Q: What does r²SCAN give for Cu2AlRh (space group Pmm2) ((001) biaxial strain, ε = -1%)?
A: The DOS near E_F (about ±0.2 eV) is 0.383 states/eV per atom, the E_strained − E_unstrained is 2.391 meV per atom and the mean biaxial stress (tension positive) is -2.962 GPa.